Computed values

Si₂O₃(OH)₂·2H₂O in No. 9 was studied in r2SCAN+rVV10, where its net spin moment equals 0.0 Bohr magnetons per atom. Within r2SCAN, SrRuRhZn3 in P6/mmm is found to have a net spin moment of 0.0 Bohr magnetons per atom.